Calculated properties

We ran r²SCAN+rVV10 on titanium-doped ZrO2, monoclinic P21/c polymorph, 12.5% cation-site doping (on a (111) polar-phase template at -2% epitaxial strain, in its own energetically favored orientation, one Zr28Ti4O64 quasirandom configuration) (remark: the monoclinic phase is strongly distorted) and found that its Z*(Ti), mean is 5.39 e, its Z*(Zr), mean is 5.37 e and its Z*(O), mean is -2.69 e.
When monoclinic (P21/c) Hf0.5Zr0.5O2 with Ti on 6.25% of the cation sites (clamped to the polar phase's (111) plane at +2% biaxial strain, in its own lowest orientation, one quasi-random Hf15Zr15Ti2O64 cell) is calculated with r²SCAN+rVV10, the Z*(Ti), mean is 5.16 e, the Z*(Hf), mean is 5.24 e, the Z*(Zr), mean is 5.30 e and the Z*(O), mean is -2.63 e.
We ran r²SCAN+rVV10 on t-phase HfO2 (space group P42/nmc) with 6.25 cation% Ti (on a (001) polar-phase template at -3% epitaxial strain, in its own energetically favored orientation, one Hf30Ti2O64 quasirandom configuration) (remark: the tetragonal cell is distorted, and is tetragonal only on average) and found that its Z*(Ti), mean is 5.18 e, its Z*(Hf), mean is 5.24 e and its Z*(O), mean is -2.62 e.
When Ti-doped polar orthorhombic ZrO2 (Pca2₁) with Ti on 6.25% of cation sites ((111) film, +1% biaxial strain, one Zr30Ti2O64 SQS) is calculated with r²SCAN+rVV10, the Z*(Ti), mean is 5.34 e, the Z*(Zr), mean is 5.39 e and the Z*(O), mean is -2.70 e.
We ran r²SCAN+rVV10 on Ti-doped polar orthorhombic Hf0.5Zr0.5O2 (Pca2₁) with Ti on 12.5% of cation sites (stress-free, Hf14Zr14Ti4O64 SQS supercell, one configuration) and found that its Z*(Ti), mean is 5.28 e, its Z*(Hf), mean is 5.31 e, its Z*(Zr), mean is 5.37 e and its Z*(O), mean is -2.67 e.